Task: estimate the HSE06 result for CdZr3N (Pmmm).
Answer: softest optical mode frequency at q = 0 (negative if unstable) 92.11 cm⁻¹

Q: What does HSE06 give for cubic BaFeO3 (Pm-3m, cubic) (at 1.5 GPa)?
A: The average DOS within approximately ±0.2 eV of the Fermi level is 0.089 states/eV per atom, the spin polarisation near the Fermi level is 100 % and the largest local spin magnetic moment μ_spin is 3.709 Bohr magnetons.

Task: estimate the HSE06 result for Cs2ZnSn (Cmcm).
Answer: ΔH_f -0.19 eV per atom

Q: What does r²SCAN give for Co4Al3Si (P4/mmm, tetragonal)?
A: The average DOS within approximately ±0.2 eV of the Fermi level is 0.306 states/eV per atom, the spin polarisation near the Fermi level is 56.66 %, the G_H is 120.9 GPa, the Hill-averaged Young's modulus is 302.1 GPa, the elastic stiffness constant C11 is 324.0 GPa and the elastic stiffness constant C12 is 139.1 GPa.

Q: What does LDA give for chalcopyrite-type ZnSnP2 (+2.4% biaxial strain in the (100) plane, other dimensions held)?
A: The calculated minimum direct band gap is 0.367 eV.
When ZnSnP2 (chalcopyrite, I-42d) is measured, the band gap is 1.45 eV (300 K, direct, undoped).

Q: What does r²SCAN give for Na3TeO3F3 (R3, rhombohedral)?
A: The calculated minimum direct band gap is 3.419 eV.

Q: What does r²SCAN give for ordered CsCd0.5Hg0.5Sb (P-6m2, hexagonal)?
A: The atomic volume is 40.9 Å³ per atom.

Task: estimate the DD-PBE0 result for 15R-SiC (+0.8% biaxial strain in the (11-20) plane).
Answer: calculated E_g 2.84 eV
Experimentally, unstrained SiC (15R, R3m) has a band gap of 3.0 eV (indirect).

Task: estimate the MACE-MPA-0 (machine-learned potential) result for W5Ag (Cmmm).
Answer: K_0 247 GPa

Q: What does MACE-MPA-0 (machine-learned potential) give for TaNb3AsBi3 (Pmm2) (-1.2% uniaxial strain along [010])?
A: The softest optical mode frequency at q = 0 (negative if unstable) is 28.69 cm⁻¹.

Q: What does LAK give for Y3GaSe2 (C2/m, monoclinic)?
A: The average DOS within approximately ±0.4 eV of the Fermi level is 0.229 states/eV per atom.

Q: What does PBEsol+SOC give for Fe4Pd5 (I4/mmm, tetragonal)?
A: The net magnetic moment μ is 1.44 Bohr magnetons per atom.

Task: estimate the EAM (force field) result for AuAg3 (Pmm2, orthorhombic).
Answer: atomic volume 17.0 Å³ per atom

Q: What does r²SCAN give for ZnC4H4Se4 (C2, monoclinic)?
A: The mean nearest-neighbor distance d_NN(Se) is 1.829 angstrom.

Task: estimate the PBEsol result for TiInSi (Cmcm).
Answer: bulk resistivity at room temperature 23.2 uOhm cm

Q: What does PBEsol give for ZnZr3 (Cmcm, orthorhombic) (on the lattice of MgZr3) (remark: doubtful)?
A: The λ is 1.479 and the mean free path of electrons at 300 K is 0.767 nm.

Task: estimate the TM result for Cd3Hg2S4Te (R3m) (remark: doubtful: it includes the strain energy of another functional's geometry).
Answer: ΔH_f -0.36 eV per atom

Task: estimate the optB88-vdW result for ordered Ga0.5Al0.5P0.25As0.75 (Fmm2, orthorhombic) (+1.5% biaxial strain in the (001) plane).
Answer: calculated minimum direct band gap 1.059 eV

Q: What does r²SCAN give for ordered Ti0.5Hf0.5CuGe2 (P4mm, tetragonal)?
A: The average DOS within approximately ±0.2 eV of the Fermi level is 0.431 states/eV per atom.

Task: estimate the PET-OMAD-S (machine-learned potential) result for chalcopyrite CuAlTe2.
Answer: K_0 56 GPa

Q: What does rev-vdW-DF2 give for AlGeS (R-3m)?
A: The ρ is 3.258 g/cc, the average nearest-neighbor distance is 2.377 angstrom, the unit cell dimension a is 3.775 angstrom, the lattice constant c is 32.63 angstrom and the mean distance d_avg of the 3 nearest atoms from the S site is 2.376 angstrom.

Task: estimate the HISS result for RuPd2NiGe2 (P-4m2) (+0.5% uniaxial strain along [001]).
Answer: calculated E_g 0.00 eV

Task: estimate the r²SCAN+D4 result for BI3 (P63/m) (at 2 GPa).
Answer: calculated E_g 2.69 eV

Q: What does HSE03 give for Zr4GaZnC2 (P-6m2)?
A: The softest optical mode frequency at q = 0 (negative if unstable) is 53.70 cm⁻¹.

Q: What does MACE-MPA-0 (machine-learned potential) give for AlB2 (P6/mmm, hexagonal) (+1.2% uniaxial strain along [11-20])?
A: The strain energy E_s is 1.173 meV atom⁻¹ and the uniaxial stress (tension positive) is 3.678 GPa.

Task: estimate the PBEsol result for Cd4S3Te (P-4m2) (remark: doubtful).
Answer: c-axis κ_lat at 300 K 3.144 W/mK

Task: estimate the PBEsol result for MnCoSi4 (P4/mmm, tetragonal).
Answer: ΔH_f -0.45 eV per atom

Task: estimate the PBEsol result for Zn3Se2Te (Imm2, orthorhombic).
Answer: effective mass of electrons 0.09 m_e

Q: What does PBEsol give for CsInI2 (C2/c, monoclinic) (remark: doubtful)?
A: The effective mass of electrons is 0.45 m_e.

Q: What does PBEsol+D3(BJ) give for Cs2SrF4 (I4/mmm, tetragonal) (+1% biaxial strain in the (001) plane, other dimensions held)?
A: The strain energy E_s is 1.578 meV atom⁻¹ and the average in-plane stress (tensile positive) is 1.110 GPa.

Task: estimate the PET-OMAD-S (machine-learned potential) result for wurtzite-derived Zn2SbN3.
Answer: atomic volume 12.9 Å³ per atom

Task: estimate the HSE06 result for CsLiS (P-6m2, hexagonal) (on the lattice of CsLiSe).
Answer: calculated minimum direct band gap 3.246 eV